Calculated properties

## cubic titanium gallium oxide Ti6Ga2O in Fm-3m, no. 225, element: Ti
PBEsol+U+V results
average U value from linear response theory: 4.92 eV
mean extended Hubbard parameter V for metal–ligand pairs (linear response): 0.81 eV

## orthorhombic copper magnesium vanadium oxide CuMgVO4 in Cmcm, no. 63, element: V
PBEsol+U+V results
average U value from linear response theory: 6.58 eV
mean extended Hubbard parameter V for metal–ligand pairs (linear response): 1.63 eV
d-orbital contribution to the valence band maximum from PBEsol+U+V: 81 %

## SrFe2O(PO4)2 in Pnma, element: Fe
PBEsol+U+V results
average U value from linear response theory: 6.36 eV
mean extended Hubbard parameter V for metal–ligand pairs (linear response): 1.20 eV
d-orbital contribution to the valence band maximum from PBEsol+U+V: 6 %

## triclinic V7(PO4)6 in P-1, no. 2, element: V
PBEsol+U+V results
average U value from linear response theory: 6.43 eV
mean extended Hubbard parameter V for metal–ligand pairs (linear response): 1.26 eV
d-orbital contribution to the valence band maximum from PBEsol+U+V: 65 %

## tetragonal spinel cobalt manganite, element: Mn
PBEsol+U+V results
average U value from linear response theory: 6.78 eV
mean extended Hubbard parameter V for metal–ligand pairs (linear response): 0.91 eV
d-orbital contribution to the valence band maximum from PBEsol+U+V: 27 %

## hexagonal KGe2V3O9 in P6_3/mmc, no. 194, element: V
PBEsol+U+V results
average U value from linear response theory: 6.01 eV
mean extended Hubbard parameter V for metal–ligand pairs (linear response): 1.10 eV
d-orbital contribution to the valence band maximum from PBEsol+U+V: 46 %